DFT results

Compound; Symmetry; System; Theory; Remark; Specific surface energy [J m⁻²]
CsVCl6; F-43m; (110) surface, 14.2 Å film; DFT (LDA); doubtful: it includes the strain energy of another functional's geometry; 0.09
monoclinic W7Mo5; #12; (100) surface, 20.0 Å film; DFT-PBEsol; -; 3.39
monoclinic InGaBP3; #8; (010) surface, 3.7 Å film; DFT-PBEsol; -; 0.61
tetragonal Mg2PtSn; #123; (110) surface, 4.4 Å film; DFT (LDA); -; 1.09